Computed values

Formula	Space group	Functional	Remark	Magnetization M [μB/atom]
Nb2S5	R-3m	r2SCAN+rVV10	the magnetic order is undecided	0.0
Cu2Pd3Te4	Cm, #8	r2SCAN+rVV10	-	0.0
Fr3KPt2BiSb3	P21/m	r2SCAN+rVV10	-	0.0
HgTa4O11	Ima2	r2SCANh	-	0.0
CuGa3O5	Pnma	DFT (r2SCAN)	-	0.0
Sc4Si	Fm-3m, #225	DFT (r2SCAN)	-	0.6
Zn2GaO3(NO3)	Cmc21	r2SCAN+rVV10	-	0.0
NbFeNiAs	Cmcm, #63	r2SCAN+rVV10	the magnetic order is undecided	0.0
Y3CuAs2O2	P21/c, #14	r2SCAN+rVV10	-	0.0
Ba4Zn3Fe2Si3O16	P1	hybrid DFT (HSE06)	the magnetic order is undecided	0.0
Pd10In7	P-31m, #162	DFT (r2SCAN)	-	0.0
CdInSnMoO6	R3, #146	r2SCAN+U	-	0.0
Gd2RuO5	C2/c, #15	DFT (r2SCAN)	-	0.0
Ti4Te5	C2/c, #15	r2SCAN+rVV10	-	0.0
InAl3O6	C2/c, #15	r2SCAN+rVV10	-	0.0
ZrBe4C3	R-3m, #166	DFT (r2SCAN)	-	0.0
BeAl2Ge2As4	R-3m, #166	r2SCAN+rVV10	-	0.0
Y4GaN5	Pmn21	DFT (r2SCAN)	-	0.0
MnFeSi2	P21, #4	DFT (r2SCAN)	-	0.8
YFeOs	Imma, #74	DFT (r2SCAN)	-	0.8
Ag2TaXeF11	C2/c	HSE06+D3	-	0.0
CrIr	Pmma, #51	DFT (r2SCAN)	-	0.0
AuSbO4	P21/c, #14	DFT (r2SCAN)	-	0.0
InSnTe	R-3m, #166	r2SCAN+rVV10	-	0.0
Fe2CoSb3	P63/mmc, #194	DFT (r2SCAN)	-	0.0
Ta3Sb4	C2/m, #12	r2SCAN+rVV10	-	0.0
Ti2CrSn4	P-1, #2	DFT (r2SCAN)	-	0.0
SrLa2ZnO5	Pnma, #62	DFT (r2SCAN)	-	0.0
Sr4Ti4O11	Amm2, #38	DFT (r2SCAN)	the magnetic order is undecided	0.1
Sc2Si	P4/mbm, #127	DFT (r2SCAN)	-	0.0
MgCr2ZrTe5	Cm, #8	r2SCAN+rVV10	-	0.0
ZnGe2P2	F222, #22	r2SCAN+rVV10	-	0.0